Calculated properties

HSE06 (relaxed in HSE06) run on self-trapped holes (a peroxide at charge +2) in amorphous InGaZnO4 of low density (5.24 g/cm³), on atoms within a few Å of an O site at the top of the valence band, originally bonded to In at 2.06 Å, In at 2.08 Å, In at 2.09 Å (remark: a learned potential made the glass; not checked against measurements, and a related check on crystals missed; one site in one model; includes a lasting rearrangement of the glass) finished: correlation energy U including structural relaxation = -1.53 eV